Computed values

Q: What does DFT (PBEsol) give for φ-AgIn2 in I4/mcm (+1.5% uniaxial strain along [110], other dimensions held)?
A: The density of states within about 0.2 eV of the Fermi level is 0.399 states/eV per atom, the energy relative to the unstrained cell is 1.158 meV/atom and the uniaxial stress, positive in tension is 1.083 GPa.

Q: What does hybrid DFT (HSE06) give for YLa$_{2}$O$_{2}$ in I4/mmm, #139 (uniaxial strain ∥ [100]: +3.6%)?
A: The density of states within about 0.2 eV of the Fermi level is 0.729 states/eV per atom.

Q: What does DFT (LDA) give for Cr$_{3}$C$_{2}$ in P4/mbm, #127 (+1.5% (110) biaxial strain)?
A: The density of states within about 0.2 eV of the Fermi level is 0.971 states/eV per atom.

Q: What does hybrid DFT (HSE06) give for FeMn$_{3}$ in P6$_{3}$/mmc, #194?
A: The computed band gap is 0.00 eV.

Task: estimate the MACE-MPA-0 (machine-learned potential) result for B$_{4}$N$_{2}$PAs in Cm, #8.
Answer: lowest optical phonon at the zone centre (negative if imaginary) 200.1 cm⁻¹

Task: estimate the DFT (r2SCAN) result for TiNb4 in I4/m (at 3 GPa).
Answer: density of states within about 0.2 eV of the Fermi level 1.465 states/eV per atom

Task: estimate the DFT (r2SCAN) result for LaSrO$_{4}$ in C2/m, #12 (C2/m configuration, 54% heteroatomic pairs).
Answer: density of states within about 0.4 eV of the Fermi level 0.902 states/eV per atom and energy relative to the Cm order -11.62 meV/atom

Task: estimate the DD-RSH-CAM result for C$_{7}$H$_{9}$NO$_{2}$S in P1, #1.
Answer: computed band gap 7.17 eV

Task: estimate the hybrid DFT (HSE06) result for AlGaSSe2 in Cc.
Answer: volume 24.5 Å³/atom

Task: estimate the optB88-vdW result for Sb3AsSeS2 in Cm (on the lattice of Tl3AsSeS2) (remark: doubtful: the gap is so narrow that the bands may be crossed or inverted).
Answer: computed smallest direct gap 0.398 eV

Q: What does DFT (r2SCAN) give for CuBa$_{2}$LiO$_{4}$ in P4/mmm, #123 (remark: doubtful)?
A: The mean electron mass is 1.37 m_e.

Q: What does DFT (r2SCAN) give for Ga2TeS in P4/mmm (at 4 GPa)?
A: The change in volume is -5.300 %.

Q: What does PET-OMat-S (machine-learned potential) give for Hf3Ti3CoSb2 in P-62m?
A: The energy of formation is -0.41 eV/atom.

Q: What does DFT (r2SCAN) give for MgCdHg2Te4 in I-4m2?
A: The density is 7.707 g/cm³, the mean distance to the nearest neighbour is 2.988 Å, the lattice constant a is 5.977 Å, the lattice constant c is 12.65 Å and the mean distance from the Hg site to its 6 nearest neighbours is 3.096 Å.

Task: estimate the PBEsol+SOC result for AlCuCo$_{3}$Ti in Amm2, #38 (remark: doubtful: the result may owe much to the strain of another method's geometry).
Answer: density of states within about 0.2 eV of the Fermi level 1.204 states/eV per atom and largest spin moment on one atom 1.358 μB

Q: What does DD-PBE0 give for Ag$_{2}$POF$_{5}$ in Imm2, #44?
A: The computed band gap is 6.40 eV.